{"formula": "A15 Ta3Au (211)", "sg": "Pm-3n, #223", "case": "terminated by Ta over TaAu", "xc": "DFT (r2SCAN)", "tensile surface stress averaged over directions [N/m]": 2.0}
{"formula": "BaTaSe3 (11-20)", "sg": "P63/mmc, #194", "case": "terminated by Se over BaTaSe", "xc": "r²SCAN+rVV10", "tensile surface stress averaged over directions [N/m]": 0.1}
{"formula": "Mg7In", "sg": "I4/mmm", "case": "(114) surface, ending in Mg7In over Mg7In", "xc": "DFT (r2SCAN)", "tensile surface stress averaged over directions [N/m]": 1.2}
{"formula": "DyAl3 (0001)", "sg": "R-3m, #166", "case": "terminated by Dy over 3 Al", "xc": "DFT (r2SCAN)", "tensile surface stress averaged over directions [N/m]": 2.0}